DFT results

[SOGGA11] AuNaORb2 (No. 123): VRH shear modulus G = 6.63 GPa, modulus of elasticity (Hill average) = 16.09 GPa, c11 = 12.93 GPa, c12 = 5.35 GPa, c13 = 5.66 GPa
[PET-OMat-S (machine-learned potential)] Ca3S2Se (No. 164): VRH shear modulus G = 36.17 GPa, modulus of elasticity (Hill average) = 88.59 GPa, c11 = 99.38 GPa, c12 = 28.21 GPa, c13 = 33.20 GPa, c33 = 94.74 GPa
[GGA-PBEsol] Au3RbSi (No. 160): VRH shear modulus G = 19.54 GPa, modulus of elasticity (Hill average) = 53.57 GPa, c11 = 124.5 GPa, c12 = 72.72 GPa, c13 = 49.78 GPa, c33 = 70.33 GPa
[MACE-MPA-0 (machine-learned potential)] TaWN (P31m): VRH shear modulus G = 100.2 GPa, modulus of elasticity (Hill average) = 267.2 GPa, c11 = 382.4 GPa, c12 = 184.4 GPa, c13 = 220.2 GPa, c33 = 393.7 GPa
[PET-OMat-S (machine-learned potential)] KN3 (P4/mmm): VRH shear modulus G = 7.13 GPa, modulus of elasticity (Hill average) = 19.04 GPa, c11 = 31.42 GPa, c12 = 5.68 GPa, c13 = 8.86 GPa, c33 = 80.29 GPa
[PET-MAD-S 1.6 (machine-learned potential)] ordered In0.25Al0.75As0.25Sb0.75 (No. 6): VRH shear modulus G = 25.98 GPa, modulus of elasticity (Hill average) = 66.85 GPa, Poisson's ratio (Voigt–Reuss–Hill average) = 0.286, empirical Vickers hardness estimate = 3.923 GPa, isotropic aggregate VP = 4.373 km s⁻¹, transverse wave speed cT in a polycrystalline solid = 2.392 km s⁻¹
[PET-OMAD-S (machine-learned potential)] Ti2W (No. 139): VRH shear modulus G = 22.34 GPa, modulus of elasticity (Hill average) = 63.48 GPa, c11 = 186.2 GPa, c12 = 123.1 GPa, c13 = 116.5 GPa, c33 = 139.4 GPa
[MACE-MPA-0 (machine-learned potential)] Al2Bi3GaH3Rb3 (No. 146): VRH shear modulus G = 9.62 GPa, modulus of elasticity (Hill average) = 25.08 GPa, maximum phonon frequency at Γ (simulation cell) = 1462 cm⁻¹, excess enthalpy over a mechanical mixture of P3m1 RbGaBiH and P3m1 RbAlBiH = 1.801 meV/atom, Poisson's ratio (Voigt–Reuss–Hill average) = 0.303, isotropic aggregate VP = 2.643 km s⁻¹
[PET-OMAD-S (machine-learned potential)] N3P5Sn4 (No. 146): VRH shear modulus G = 44.44 GPa, modulus of elasticity (Hill average) = 113.5 GPa, maximum phonon frequency at Γ (simulation cell) = 701.1 cm⁻¹, excess enthalpy over a mechanical mixture of Pa-3 SnN2 and Pa-3 SnP2 = 61.55 meV/atom, Poisson's ratio (Voigt–Reuss–Hill average) = 0.277, isotropic aggregate VP = 5.112 km s⁻¹
[PET-MAD-S 1.6 (machine-learned potential)] BiNaTe2 (No. 160): VRH shear modulus G = 11.07 GPa, modulus of elasticity (Hill average) = 29.32 GPa, c11 = 48.72 GPa, c12 = 16.88 GPa, c13 = 16.34 GPa, c33 = 54.17 GPa
[GGA-PBEsol] ordered Mg0.5Cd0.25Zn0.25S (No. 121): VRH shear modulus G = 20.91 GPa, modulus of elasticity (Hill average) = 56.50 GPa, c11 = 80.19 GPa, c12 = 56.09 GPa, c13 = 54.84 GPa, c33 = 76.69 GPa
[PET-MAD-S 1.6 (machine-learned potential)] OTe2Zn3 (No. 36): VRH shear modulus G = 31.32 GPa, modulus of elasticity (Hill average) = 81.78 GPa, maximum phonon frequency at Γ (simulation cell) = 442.6 cm⁻¹, excess enthalpy over a mechanical mixture of P63mc ZnO and P63mc ZnTe = 128.4 meV/atom, Poisson's ratio (Voigt–Reuss–Hill average) = 0.306, isotropic aggregate VP = 4.297 km s⁻¹
[MACE-MPA-0 (machine-learned potential)] PtSr2Zn3 (No. 166): VRH shear modulus G = 21.91 GPa, modulus of elasticity (Hill average) = 57.68 GPa, c11 = 82.20 GPa, c12 = 38.06 GPa, c13 = 39.23 GPa, c33 = 73.49 GPa
[GGA-PBEsol] Sc6Zn2CO (Fm-3m): VRH shear modulus G = 73.49 GPa, modulus of elasticity (Hill average) = 178.3 GPa, maximum phonon frequency at Γ (simulation cell) = 559.4 cm⁻¹, Poisson's ratio (Voigt–Reuss–Hill average) = 0.213, isotropic aggregate VP = 6.911 km s⁻¹, transverse wave speed cT in a polycrystalline solid = 4.173 km s⁻¹
[PET-OMat-S+D3(BJ) (machine-learned potential)] ZrHf2S2Se4 (P3m1): VRH shear modulus G = 28.46 GPa, modulus of elasticity (Hill average) = 69.43 GPa, c11 = 124.9 GPa, c12 = 28.78 GPa, c13 = 12.89 GPa, c33 = 51.51 GPa
[GGA-PBEsol] ordered InSb0.5P0.5 (No. 115): VRH shear modulus G = 24.31 GPa, modulus of elasticity (Hill average) = 63.17 GPa, c11 = 89.94 GPa, c12 = 26.23 GPa, c13 = 41.09 GPa, c33 = 75.10 GPa